First-principles data

formula, case, functional, remark, "Ti 2p3/2 core ionization energy (relative to the vacuum level of the surface with no adsorbate, calibrated using one experimental peak) [eV]"
pristine (110) facet of rutile-type TiO₂, "surface Ti atom (bonded to 5 O, and to N of the adsorbate; 1.2 Å below the adsorbate-free surface's top heavy atom; one of 2 alike) beside reacted Hf(NMe2)4 (split into C6H18HfN3 (on O and Ti) and C2H6N (on Ti)), surface concentration Γ = 0.87 nm⁻²", PBEsol ΔSCF on r2SCAN+rVV10 geometries, "its lab check passed, but had no case like this; its calibration, in a metal, may not carry over; other products may be lower; less sure, as electrons probably drifted into a level that the hole pulls down; less sure for a transition metal in a compound", 463.36